MoSSe [P-6m2], neutral S-on-Mo antisite (next to 6 Se), 24-atom cell, from the pure elements by DFT (LDA) (remark: doubtful: it includes the strain energy of another functional's geometry) → E_form 4.86 eV